GW (G₀W₀@PBEsol) predicts that rock-salt barium monoxide (space group Fm$\bar{3}$m) (under 3 GPa pressure) has a theoretical E$_g$ of 3.1 eV. When BaO (rocksalt, Fm-3m) at ambient pressure is measured, the band gap is 4.0 eV.